r2SCAN+rVV10 gives Ag2O6TeTi (#146) a ΔH_f of -1.52 eV/atom.
DFT (r2SCAN) predicts that the (102) surface of MnFeSi2 (P21) has a γ_surf of 1.91 J/m^2.
DFT (r2SCAN) predicts that CuScSi (#189) has a ΔH_f of -0.70 eV/atom.
hybrid DFT (HSE06) gives CMgN2 (#166) a calculated smallest direct gap of 5.87 eV, a mass density of 2.45 g/cm^3 and an E_compound − E_competing phases of -267 meV/atom.
phonons alone in r2SCAN, at 300 K predicts that rock-salt ZrN (Fm-3m) has a r2SCAN electron mean free path at 300 K, including any spin-orbit correction of 4.8 nm and a phonon-limited electrical resistivity at 300 K of 14.45 μΩ cm. In experiments on it, the resistivity is 21.1 μΩ cm (298 K).
DFT (r2SCAN) predicts that a (110)-oriented surface of O7V3 (#139) has a workfunction of 5.50 eV.
Meep, on r2SCAN with the gap of HSE06 gives AlNi3O6 (#11) a wire-grid extinction ratio (ER) at λ = 365 nm of 8.5 dB and a WGP transmittance at 365 nm of 82 %.
r2SCAN+rVV10 predicts that Te5V (#63) has an energy width of the hyperbolic regime of 0.00 eV, a CIELAB chroma of 3, a lightness in CIE L*a*b* colour space of 72, an a* of 2, a yellowness (b*) of -1 and a solar-weighted absorptance of a planar surface of 50 %.